Calculated properties

Zn5Sc3 (Cmmm) was studied in DFT-PBEsol, where its volume equals 16.9 Å³/atom.